Computed values

Task: estimate the rev-vdW-DF2 result for the CH<sub>2</sub>CH(CH)O adsorbate on Ir(111).
Answer: d(C_ads–Ir_surf), shortest 1.88 angstrom, d(O_ads–Ir_surf), shortest 1.98 angstrom, r<sub>max</sub>(C–H), adsorbate-internal bonds 1.11 angstrom, longest C-C bond length in the adsorbate 1.55 angstrom and intramolecular C–O bond length of the adsorbed species 1.41 angstrom